formula  space group  functional  result
scheelite-type silver(I) perrhenate  -  HSE06  theoretical minimum vertical gap between the valence and conduction bands 3.57 eV; theoretical E_g (with SOC) 3.35 eV
tetragonal NaInGeSe4  I-4  DD-RSH-CAM with spin-orbit coupling  theoretical E_gap 3.14 eV